Calculated properties

PBEsol predicts that a (0001) film of NbSi2 (about 9 Å thick, with V for the outermost Nb) has an avg. NN distance rNN of 2.478 Å, a separation of the outermost nuclei along the surface normal of 6.535 Å and a dNN between a substituted site and the rest of the film of 2.414 Å.
PBEsol predicts that the (010) surface of Ni2GeSi [P21/m] (10.1 Å film) has an avg. NN distance rNN of 2.270 Å, a z_max − z_min of the slab's atomic positions of 8.574 Å and a minimum distance between any two atoms of 2.222 Å.
PBEsol predicts that the (110) surface plane of tetragonal NbTi2N3 [I4/mmm] (thickness t = 6.4 Å) has an avg. NN distance rNN of 2.045 Å, a z_max − z_min of the slab's atomic positions of 4.600 Å and a minimum distance between any two atoms of 1.976 Å.
LDA gives the (0001) surface plane of hcp Ni [P63/mmc] (thickness t = 8.0 Å) an avg. NN distance rNN of 2.409 Å, a z_max − z_min of the slab's atomic positions of 5.911 Å and a minimum distance between any two atoms of 2.409 Å.
PBE gives the (110) surface plane of tetragonal ordered Hf0.5Ti0.5N [P4/mmm] (thickness t = 6.6 Å) an avg. NN distance rNN of 2.138 Å, a z_max − z_min of the slab's atomic positions of 4.572 Å and a minimum distance between any two atoms of 2.008 Å.
PBE gives the (110) surface of L10 AuAg [P4/mmm] (8.2 Å film) an avg. NN distance rNN of 2.878 Å, a z_max − z_min of the slab's atomic positions of 6.213 Å and a minimum distance between any two atoms of 2.848 Å.
PBE gives the (111) surface of Co [Fm-3m] (4.1 Å film) an avg. NN distance rNN of 2.392 Å, a z_max − z_min of the slab's atomic positions of 1.912 Å and a minimum distance between any two atoms of 2.392 Å.
PBEsol gives a (110)-oriented slab of FeCo (about 10 Å thick, with molybdenum in place of the outermost iron) an avg. NN distance rNN of 2.407 Å, a separation of the outermost nuclei along the surface normal of 8.362 Å and a dNN between a substituted site and the rest of the film of 2.441 Å.
PBEsol gives the (100) surface of YNi2B2C [I4/mmm] (7.0 Å film) an avg. NN distance rNN of 1.823 Å, a z_max − z_min of the slab's atomic positions of 5.442 Å and a minimum distance between any two atoms of 1.458 Å.
PBEsol predicts that the (001) surface of RhGe [Pnma] (9.7 Å film) has an avg. NN distance rNN of 2.442 Å, a z_max − z_min of the slab's atomic positions of 8.542 Å and a minimum distance between any two atoms of 2.432 Å.
PBE+D3(BJ) gives a two-dimensional (2D) nanosheet of rhombohedral GaInSSe [R3m] (4-layer stack) an avg. NN distance rNN of 2.512 Å, a separation of the outermost nuclei along the surface normal of 29.06 Å and an average interlayer distance d of 8.005 Å.
PBEsol gives the (110) surface plane of tetragonal ZnCa2N2 [I4/mmm] (thickness t = 10.0 Å) an avg. NN distance rNN of 2.038 Å, a z_max − z_min of the slab's atomic positions of 7.634 Å and a minimum distance between any two atoms of 1.825 Å.
r2SCAN+rVV10 gives a two-dimensional (2D) nanosheet of monoclinic MoTaSe4 [Cm] (2-layer stack) an avg. NN distance rNN of 2.551 Å, a separation of the outermost nuclei along the surface normal of 9.757 Å and an average interlayer distance d of 6.414 Å.
PBEsol gives a (001) film of In2Sn (about 7 Å thick ({110} on the underlying tetragonal axes), with Mg for the outermost In) an avg. NN distance rNN of 3.075 Å, a separation of the outermost nuclei along the surface normal of 4.343 Å and a dNN between a substituted site and the rest of the film of 3.075 Å.
PBEsol predicts that the (010) surface plane of monoclinic Te2GeO6 [P21/c] (thickness t = 6.9 Å) has an avg. NN distance rNN of 1.907 Å, a z_max − z_min of the slab's atomic positions of 4.894 Å and a minimum distance between any two atoms of 1.829 Å.
PBEsol gives the (100) surface plane of tetragonal Ni2NdSi2 [I4/mmm] (thickness t = 4.0 Å) an avg. NN distance rNN of 2.346 Å, a z_max − z_min of the slab's atomic positions of 2.303 Å and a minimum distance between any two atoms of 2.252 Å.